Ge₇S₂Se₂Te₃ (R-3m) by LDA (remark: doubtful: the gap is so narrow that the bands may be inverted) => hole mass (harmonic mean over directions) 0.030 m_e
MgPt₂Si₂ (C2/m) by WC => density of states within about 0.2 eV of the Fermi level 0.276 states/eV per atom, Drude plasma energy (mean over directions) 4.424 eV, resistivity times mean free path, ρλ (mean over directions) 17.91 10⁻¹⁶ Ω m²
SrPbN₂ (I-42d) by PBEsol => electron effective mass 0.16 m_e
BeZnI₃Br (P1) by LDA => calculated band gap 3.40 eV